With DFT (PBEsol), we obtain for Zn2PdNi (space group P4/mmm) (remark: without LO-TO splitting) a highest-frequency Γ mode without LO–TO splitting of 249 cm⁻¹.
Calculations on In3GaP2Sb2 (space group Cm) (at 3 GPa) with MACE-MPA-0 (machine-learned potential) yield a volume of 27.9 Å^3/atom.
Calculations on Sr2MgTe3 (space group P-3m1) with DD-r2SCANH yield a theoretical bandgap energy of 2.92 eV.
With PBEsol+U+D4, we obtain for ZnInNO (space group Pmc21) a volume of 13.5 Å^3/atom.
Calculations on GaBP2 (space group P-4m2) (at 2 GPa) with r2SCAN meta-GGA yield a cell length a of 3.468 angstrom, a unit cell dimension c of 5.120 angstrom, a crystallographic density D_x of 3.843 g/cm³, an average distance from each atom to its closest neighbor of 2.101 angstrom, a minimum first-shell distance around P of 2.041 angstrom and a distance from P to its farthest first-shell neighbor of 2.281 angstrom.
With PET-OMAD-S+D3(BJ) (machine-learned potential), we obtain for InGa3Sb4 (space group I-42m) a volume of 28.9 Å^3/atom.
With MVS, we obtain for TiPt4Al (space group Cmmm) (+1% biaxial strain in the (001) plane) a DOS within ~0.2 eV of E_F of 0.440 states/eV per atom.
With RS-DDH+SOC, we obtain for KNa2H3 (space group Immm) a theoretical direct band gap of 5.471 eV.
Calculations on Zn4SnSe5 (space group I4/mmm) with MACE-MPA-0 (machine-learned potential) yield a volume of 21.0 Å^3/atom.
Calculations on Au2Ag2In (space group C2/m) with r2SCAN+SOC yield a DOS within ~0.2 eV of E_F of 0.273 states/eV per atom.
Calculations on BiTe2 (space group C2/m) with DFT-LDA yield a volume of 32.4 Å^3/atom.
With HSE06 hybrid DFT, we obtain for BeIn2SnAs2P2 (space group C2) a minimum first-shell distance around As of 2.308 angstrom and a distance from As to its farthest first-shell neighbor of 2.308 angstrom.
Calculations on NaBC (space group P-6m2) with DFT (PBEsol) (remark: without LO-TO splitting) yield a highest-frequency Γ mode without LO–TO splitting of 1071 cm⁻¹.
Calculations on AlSn3C3N (space group Pm) with DFT-LDA yield a volume of 14.1 Å^3/atom.
Calculations on ZrMo2O8 (space group C2/m) (+1.12% shear strain between [100] and [010]) with HSE06+D3(BJ) yield a theoretical bandgap energy of 4.71 eV.
With PET-OMat-S (machine-learned potential), we obtain for In3As2 (space group R-3m) (on the lattice of Sc3As2) (remark: without LO-TO splitting) a highest-frequency Γ mode without LO–TO splitting of 162 cm⁻¹.
Calculations on CuF3 (space group R-3c) (+2.4% biaxial strain in the (10-10) plane) with vdW-DF2 yield a theoretical bandgap energy of 0.00 eV.
Calculations on CaMgYZn (space group P4mm) with r2SCAN meta-GGA yield a cell length a of 3.597 angstrom, a unit cell dimension c of 8.171 angstrom, a crystallographic density D_x of 3.435 g/cm³ and an average distance from each atom to its closest neighbor of 3.164 angstrom.
Calculations on Ga4N3Sb (space group Pm) with HSE06 hybrid DFT (remark: without LO-TO splitting) yield a highest-frequency Γ mode without LO–TO splitting of 749 cm⁻¹.
Calculations on Al6N5P (space group P31m) with HSE06 hybrid DFT yield a theoretical bandgap energy of 4.43 eV.
With r2SCAN meta-GGA, we obtain for Rb2LuGaCl6 (space group R-3) an average high-frequency dielectric constant of 2.954, a directionally averaged long-wavelength refractive index of 1.719 and an optical anisotropy Δn (n_e − n_o) of -0.029.
With DFT (PBEsol), we obtain for HfTa2C3 (space group P-3m1) an E_f of -0.54 eV per atom.
With r2SCAN+rVV10, we obtain for MgRhNiIn (space group F-43m) a DOS within ~0.2 eV of E_F of 0.533 states/eV per atom and an average electron speed at the Fermi level of 4.590 10⁵ m/s.
With SevenNet-0 (machine-learned potential), we obtain for Au2AgCu (space group Immm) an isotropic shear modulus μ (Hill approximation) of 11.10 GPa, a Hill Young's modulus E_H of 32.32 GPa, a ν_VRH of 0.455, a polycrystalline longitudinal sound velocity of 3.096 km s⁻¹, an aggregate shear-wave velocity V_S of 0.886 km s⁻¹ and a Debye temperature Θ_D from the average sound velocity of 117.9 K.